DFT results

1. BeWO4 (beryllium tungstate) (P2/c): HSE06 theoretical direct gap E_g^dir 4.89 eV, theoretical energy gap including spin-orbit interaction 4.74 eV
2. Fe2O2(TeO3) (P21/c): r2SCAN+U E_f -1.50 eV atom⁻¹